Computed values

Crystal & Symmetry & Case & Theory & Remark & Result \\
\hline
Sc$_{3}$IrGa$_{5}$ & P31m, No. 157 & neutral gallium vacancy (9-fold site), 27-site supercell & r2SCAN & - & average DOS within approximately ±0.4 eV of the Fermi level 0.379 states/eV per atom \\
Zr2PdGa & P4/mmm & (110) surface, 10.7 Å film & WC & doubtful: it includes the strain energy of another functional's geometry & surface energy σ 1.70 J m⁻² \\
IrPdSi2 & P21/m & - & r2SCAN & without LO-TO splitting & maximum zone-center phonon frequency (no LO-TO splitting) 431 cm⁻¹ \\
La3Pd4 & R-3 & - & HSE06 & - & average DOS within approximately ±0.4 eV of the Fermi level 0.508 states/eV per atom \\
Hg4SeS3 & Cm & - & r2SCAN & - & formation energy per atom -0.23 eV/atom \\
NiAl$_{2}$O$_{4}$ & I4$_{1}$/amd, No. 141 & - & SCAN+rVV10 & - & spin polarization near the Fermi level -100 %; maximum local spin moment 1.656 Bohr magnetons \\
BaMnNiP$_{2}$ & I$\bar{4}$m2, No. 119 & cadmium atom occupying a manganese lattice site, 1 out of 5 & r2SCAN & - & average DOS within approximately ±0.4 eV of the Fermi level 0.580 states/eV per atom \\
Nb5Mo4 & P-3m1 & (10-10) surface, 7.8 Å film & r2SCAN & - & surface energy σ 2.95 J m⁻² \\
SrCaPdGa & C2, No. 5 & indium atom occupying a gallium lattice site, 1 out of 7 & PBEsol & - & average DOS within approximately ±0.4 eV of the Fermi level 0.636 states/eV per atom \\
HgZnO$_{2}$ (10$\bar{1}$0) surface & R$\bar{3}$m, No. 166 & 5.5 Å thick & r2SCAN & - & IP 5.20 eV \\
YNiGa & Pnma, No. 62 & - & r2SCAN & - & average DOS within approximately ±0.4 eV of the Fermi level 0.646 states/eV per atom \\
Ti$_{6}$N$_{5}$ (110) surface & C2/m, No. 12 & 4.3 Å thick & PET-MAD-S 1.6 (machine-learned potential) & - & surface energy σ 2.88 J m⁻² \\
KScTl$_{2}$I$_{6}$ & R3, No. 146 & tellurium atom occupying an iodine lattice site (site 1 of 2), 1 out of 18 & v2-sregTM & doubtful: the moment doesn't fit the electron count, so bands are partly filled on this k-mesh & net magnetic moment of the simulation cell (spin only) 1.203 Bohr magnetons; maximum local spin moment 0.345 Bohr magnetons \\
AgAuCuSn (100) surface & P2$_{1}$/m, No. 11 & 10.2 Å thick & PET-OMAD-S (machine-learned potential) & - & surface energy σ 0.64 J m⁻² \\
Y$_{2}$SnTe$_{4}$ & C2/m, No. 12 & - & r2SCAN & - & minimum nearest-neighbour distance 3.031 Å \\
NbPtAu & Cmcm, No. 63 & - & PBEsol & - & atomic volume 16.1 Å3/atom \\
Cd4S3Te & Cm & (010) surface, 4.2 Å film & HSE06 & - & average nearest-neighbor distance ⟨d$_{NN}$⟩ 2.499 Å; slab thickness between the outermost nuclei 3.612 Å; minimum nearest-neighbour distance 2.461 Å \\
Hf2ZrNi2Pd2As4 & Fmm2 & - & HSE06 & - & mean nearest-neighbour (NN) distance of palladium for a coordination number of 7 2.607 Å \\
FrLuSe$_{2}$ & - & (11$\bar{2}$0)-cut slab, ca. 8 Å thick, in the ordered crystal's own setting, outermost Fr sites occupied by Rb & HSE06 & - & computed min. direct gap 2.799 eV \\
Y$_{3}$CoTe (110) surface & P2$_{1}$/m, No. 11 & 3.5 Å thick & LDA & - & computed band gap 0.00 eV \\
In$_{2}$Al$_{3}$P$_{2}$As$_{3}$ & Cm, No. 8 & neutral phosphorus vacancy (next to 2 Al and 2 In), 30-site supercell, all Δμ = 0 relative to the elemental phases & PET-OMat-S (machine-learned potential) & - & formation enthalpy 2.81 eV \\
TiRu$_{3}$O$_{8}$ & P2/m, No. 10 & neutral oxygen vacancy (site 4 of 4), 48-site supercell, all Δμ = 0 relative to the elemental phases & SevenNet-0 (machine-learned potential) & - & formation enthalpy 3.56 eV \\
Cu6Zn5Ge & P2/m & (001) surface, 12.7 Å film & PET-OMat-S (machine-learned potential) & - & surface energy σ 0.98 J m⁻² \\
RhPtSi & F$\bar{4}$3m, No. 216 & zinc atom occupying a platinum lattice site, 1 out of 8 & LDA & - & substitutional energy 1.01 eV \\